At the DFT-r2SCAN level, tetragonal Al<sub>4</sub>Ga<sub>3</sub>Sr<sub>2</sub>Zn (No. 115) shows a formation enthalpy of -0.39 eV/atom.
At the DFT-r2SCAN level, orthorhombic Ga<sub>3</sub>Si<sub>2</sub>Sr<sub>3</sub> (No. 63) shows a ρλ figure of merit along the worst transport axis of 95.5 ×10⁻¹⁶ Ω m².
According to r2SCAN+U+rVV10, K2CrBr4 (P4/mmm) has a density of states effective mass for electrons of 5.9 m₀, a N<sub>c</sub> at 300 K of 3.6e+20 cm^-3, an energy distance to the next-lowest conduction band with the same spin orientation of 0.95 eV, an effective hole mass of 20 m₀, a density of states effective mass of holes of 16 m₀ and a hole effective density of states (Nv) at 300 K of 1.6e+21 cm^-3.
According to r2SCAN+rVV10 shifted to the HSE06 gap, trigonal Br<sub>6</sub>InMgNa (No. 163) has a refractive index in the long-wavelength limit of 1.88, an electronic dielectric constant of 3.53, a n(589 nm) of 1.93, a long-wavelength birefringence of 0.024, a Δn(589 nm) of 0.028 and an Abbe no. of 25.
According to DFT-r2SCAN, tetragonal NiPtSc<sub>2</sub> (No. 123) has an imaginary dielectric function ε<sub>2</sub> (interband only) at 3 eV of 7.1 and an imaginary dielectric function ε<sub>2</sub> (interband only) at 5 eV of 12.
At the DFT-r2SCAN level, tetragonal Ca<sub>4</sub>InO<sub>5</sub> (No. 87) shows a shear modulus of 66.4 GPa, an E-modulus of 167 GPa, a lateral contraction ratio ν of 0.26, a crystal density of 4.20 g/cm³, an incompressibility K of 116 GPa and a universal anisotropy index A^U of 0.02.
At the r2SCAN+rVV10 level, cubic Bi<sub>4</sub>U<sub>3</sub> (No. 220) shows a magnetization M of 0.00 μ_B/atom. As measured, it has a saturation moment per atom of 0.643 μB (Th3P4 type).
At the r2SCAN+SOC level, orthorhombic Li<sub>8</sub>PoSb<sub>2</sub> (No. 71) shows a r2SCAN E<sub>g</sub> w/ SOC of 1.08 eV.